DFT results

r2SCAN predicts that Re$_2$C (space group P6$_3$/mmc, No. 194) has a shear modulus of 282 GPa and a Young's modulus of 693 GPa.